Simulation summary

low-density a-InGaZnO₄ (ρ = 4.75 g/cm³), Zn atom (bonded to 4 O; 3.24 Å from the defect) at interstitial H (charge -1; as a hydroxyl; nearest metals Zn at 2.5 Å, Zn at 2.5 Å, Zn at 3.2 Å, Ga at 3.6 Å and In at 3.6 Å) by r²SCAN (remark: not checked against measurements; a learned potential made the glass; metals trap two of the electrons, and in HSE06 such forms are almost never as stable as charge +1; without the cell's charged background, about 0.2 eV higher per unit of positive charge; with the core hole its sign may differ) -> initial-state ΔBE(Zn 1s) vs. the Zn mean in the defect-free film -0.52 eV, change in the atom's initial-state Zn 1s binding energy on introducing the defect -0.15 eV